DFT results

compound	space group	system	method	remark	result
Mg2SnGeP4	I-4	phosphorus vacancy	r2SCAN with HSE06 band edges	-	number of unpaired spins in charge state +1 0.00; number of unpaired spins in charge state 0 1; number of unpaired spins in charge state -1 0.00
RbBSe3	P21/c	phosphorus-on-selenium substitution, atomic position 4e: 0.44, 0.68, 0.68	r2SCAN+rVV10 with HSE06 band edges	-	number of unpaired spins in charge state +1 0.00; number of unpaired spins in charge state 0 1; number of unpaired spins in charge state -1 0.00
BaSr3F8	Pm-3m	strontium-on-barium antisite	r2SCAN with HSE06 band edges	Its formation energy is below zero at every Fermi level, so either the crystal takes up this defect in bulk, or a competing phase that would limit it isn't listed	number of unpaired spins in charge state +1 1; number of unpaired spins in charge state 0 0.00
Be2Si2As3P	C2	niobium-on-silicon substitution	r2SCAN with HSE06 band edges	-	number of unpaired spins in charge state +1 0.00; number of unpaired spins in charge state 0 1; number of unpaired spins in charge state -1 2
double perovskite calcium orthotellurate	-	carbon-on-oxygen substitution, atomic position 4e: 0.26, 0.73, 0.43	r2SCAN with HSE06 band edges	-	number of unpaired spins in charge state +4 0.00; number of unpaired spins in charge state +2 0.00; number of unpaired spins in charge state 0 0.00; number of unpaired spins in charge state -1 1; number of unpaired spins in charge state -2 0.00
Cs2Ni3S4	P63/mmc	Ni vacancy	r2SCAN+rVV10 with HSE06 band edges	further charges may be stable	number of unpaired spins in charge state +2 0.00; number of unpaired spins in charge state 0 2; number of unpaired spins in charge state -1 1; number of unpaired spins in charge state -2 0.00
Sn7GeO16	Immm	nitrogen-on-oxygen substitution, 8l site at (0, 0.19, 0.38)	r2SCAN with HSE06 band edges	further charges may be stable	number of unpaired spins in charge state 0 1; number of unpaired spins in charge state -1 0.00
Rb2Li2SiO4	P-1	lithium vacancy, 2i site at (0.43, 0.19, 0.44)	r2SCAN with HSE06 band edges	further charges may be stable	number of unpaired spins in charge state 0 1; number of unpaired spins in charge state -1 0.00
strontium gallium tantalate	I4/m	tantalum vacancy	r2SCAN with HSE06 band edges	-	number of unpaired spins in charge state +2 1; number of unpaired spins in charge state +1 0.00; number of unpaired spins in charge state 0 1; number of unpaired spins in charge state -1 0.00; number of unpaired spins in charge state -4 1; number of unpaired spins in charge state -5 0.00
CuPt-ordered InGaP2	R3m	P vacancy, site 3a at 0 0 0.62	r2SCAN with HSE06 band edges	-	number of unpaired spins in charge state +1 0.00; number of unpaired spins in charge state 0 1; number of unpaired spins in charge state -1 0.00
LiInMo3O8	P3m1	magnesium-on-indium substitution	r2SCAN with HSE06 band edges	further charges may be stable	number of unpaired spins in charge state 0 1; number of unpaired spins in charge state -1 0.00
m-lanthanum vanadate	-	vanadium-on-lanthanum antisite	r2SCAN with HSE06 band edges	-	number of unpaired spins in charge state +3 1; number of unpaired spins in charge state +2 0.00; number of unpaired spins in charge state +1 1; number of unpaired spins in charge state 0 2; number of unpaired spins in charge state -1 3
BaSb2B2O7	R32	tellurium-on-antimony substitution	r2SCAN with HSE06 band edges	-	number of unpaired spins in charge state +1 0.00; number of unpaired spins in charge state 0 1; number of unpaired spins in charge state -1 0.00
4H-silicon carbide	P63mc	vanadium-on-silicon substitution, Wyckoff site 2a, x = 0, y = 0, z = 0	r2SCAN with HSE06 band edges	-	number of unpaired spins in charge state +1 0.00; number of unpaired spins in charge state 0 1; number of unpaired spins in charge state -1 2
In2GeS4	Pnma	gallium-on-germanium substitution	r2SCAN with HSE06 band edges	-	number of unpaired spins in charge state +1 0.00; number of unpaired spins in charge state 0 1; number of unpaired spins in charge state -1 0.00
GeSiS3	P21/c	nitrogen-on-sulfur substitution, atomic position 4e: 0.22, 0.53, 0.44	r2SCAN+rVV10 with HSE06 band edges	-	number of unpaired spins in charge state +1 0.00; number of unpaired spins in charge state 0 1; number of unpaired spins in charge state -1 0.00
CdI2-type nickel dioxide	-	copper interstitial	r2SCAN+rVV10 with HSE06 band edges	further charges may be stable	number of unpaired spins in charge state +2 1; number of unpaired spins in charge state +1 0.00; number of unpaired spins in charge state 0 1
K6Si2O7	P21/c	silicon vacancy	r2SCAN with HSE06 band edges	-	number of unpaired spins in charge state -4 0.00
yttrium molybdate	Pba2	oxygen vacancy, multiplicity 4, Wyckoff letter c, fractional position 0.01, 0.37, 0.43	r2SCAN with HSE06 band edges	further charges may be stable	number of unpaired spins in charge state +2 0.00; number of unpaired spins in charge state +1 1; number of unpaired spins in charge state 0 0.00
maricite-type AgMgVO4	-	silver vacancy	r2SCAN with HSE06 band edges	further charges may be stable	number of unpaired spins in charge state 0 1; number of unpaired spins in charge state -1 0.00
K3AlAs2	P-1	germanium-on-arsenic substitution, 2i site at (0.3, 0.66, 0.81)	r2SCAN+rVV10 with HSE06 band edges	further charges may be stable	number of unpaired spins in charge state 0 1; number of unpaired spins in charge state -1 0.00
triclinic CaGe2O5	-	fluorine-on-oxygen substitution, 2i site at (0.07, 0.93, 0.25)	r2SCAN with HSE06 band edges	further charges may be stable	number of unpaired spins in charge state +1 0.00; number of unpaired spins in charge state 0 1
Al2TeSe2	I41md	fluorine-on-tellurium substitution	r2SCAN+rVV10 with HSE06 band edges	-	number of unpaired spins in charge state +1 0.00; number of unpaired spins in charge state 0 1; number of unpaired spins in charge state -1 0.00; number of unpaired spins in charge state -3 0.00
Sr2ScGaS5	Cmc21	zirconium-on-scandium substitution	r2SCAN with HSE06 band edges	further charges may be stable	number of unpaired spins in charge state +1 0.00; number of unpaired spins in charge state 0 1